Simulation summary

When ordered W0.375Mo0.625N [#164] (under uniaxial strain of -2% in the [1-100] direction) is calculated with r²SCAN, the D(E) averaged from about 0.4 eV below to about 0.4 eV above E_F is 0.347 states/eV per atom, the strain energy is 7.348 meV/atom and the uniaxial normal stress (compression negative) is -11.54 GPa. We ran r²SCAN on Nb8Ni2SiSb [#89] and found that its D(E) averaged from about 0.4 eV below to about 0.4 eV above E_F is 0.811 states/eV per atom. We ran PBE on WTa3O8 [#47] (under uniaxial strain of -1.6% in the [100] direction) and found that its D(E) averaged from about 0.4 eV below to about 0.4 eV above E_F is 0.413 states/eV per atom, its strain energy is 3.106 meV/atom and its uniaxial normal stress (compression negative) is -5.232 GPa. We ran revTPSS on Ir5Sn7 [#107] (under uniaxial strain of -1.5% in the [001] direction) (remark: doubtful) and found that its D(E) averaged from about 0.4 eV below to about 0.4 eV above E_F is 0.360 states/eV per atom. We ran rev-vdW-DF2 on klockmannite copper(II) selenide [#194] (under uniaxial strain of +2% in the [0001] direction) and found that its D(E) averaged from about 0.4 eV below to about 0.4 eV above E_F is 0.324 states/eV per atom. We ran PBEsol on ZrPdNi2Si4 [#6] ((001)-plane biaxial strain: +4.5%) and found that its D(E) averaged from about 0.4 eV below to about 0.4 eV above E_F is 0.438 states/eV per atom, its strain energy is 18.46 meV/atom and its average in-plane stress (σ_xx + σ_yy)/2 (tensile > 0) is 5.183 GPa. When Ti4Nb4Si5Ge3 [#6] (under uniaxial strain of -0.75% in the [100] direction) is calculated with PBE, the D(E) averaged from about 0.4 eV below to about 0.4 eV above E_F is 0.547 states/eV per atom. When antimony [#141] is calculated with LDA, the D(E) averaged from about 0.4 eV below to about 0.4 eV above E_F is 0.532 states/eV per atom. We ran PBEsol on molybdenum diboride [#194] (at 8 gigapascals) and found that its D(E) averaged from about 0.4 eV below to about 0.4 eV above E_F is 0.274 states/eV per atom. When FeNiB [#38] (under uniaxial strain of +1% in the [001] direction) is calculated with PBE, the D(E) averaged from about 0.4 eV below to about 0.4 eV above E_F is 0.819 states/eV per atom, the spin polarization near the Fermi level is -31.45 %, the largest atomic spin magnetic moment is 1.906 μB, the strain energy is 0.895 meV/atom and the uniaxial normal stress (compression negative) is 3.030 GPa. We ran AM05 on Hf4Zr2CP5 [#8] and found that its D(E) averaged from about 0.4 eV below to about 0.4 eV above E_F is 0.381 states/eV per atom. We ran PBEsol on HfZrTiN3 [#12] ((001)-plane biaxial strain: +0.5%) and found that its D(E) averaged from about 0.4 eV below to about 0.4 eV above E_F is 0.311 states/eV per atom, its strain energy is 0.808 meV/atom and its average in-plane stress (σ_xx + σ_yy)/2 (tensile > 0) is 2.489 GPa.